Computed values

r²SCAN predicts that MgMn₃N (Pm3̄m) has a D_calc of 5.20 g/cm3, a cohesion energy of 3.52 eV atom⁻¹ and a total DOS at the Fermi energy of 0.575 per eV per atom. r2SCAN+rVV10 predicts that Cs₂As₄O₇ (Imm2) has an E_f of -1.46 eV atom⁻¹. GGA-PBE gives SrAg₂Bi₂ (P4/nmm) a minimum plasma energy ħω_p over all directions of 1.68 eV, a highest Drude plasma frequency along any direction of 4.56 eV, a Fermi velocity (RMS average) of 7.53 10⁵ m/s, an electron mean free path–resistivity product λρ_0 of 27.0 10⁻¹⁶ Ω m², a ρ × λ (best axis) of 19.5 10⁻¹⁶ Ω m² and a ρλ along the worst axis of 119.2 10⁻¹⁶ Ω m². r²SCAN predicts that ScRu2Sb (Fm-3m) (remark: metallic, and in good metals electrons carry most of the heat) has a mean sound velocity (Debye average) of 3.85 km/s, a maximum speed of sound in any direction of 6.15 km/s, a lowest elastic wave velocity along any direction of 3.39 km/s, a longitudinal acoustic impedance of the polycrystalline aggregate of 58.1 MRayl and a κ_min (Cahill, 300 K) of 0.99 W/m-K.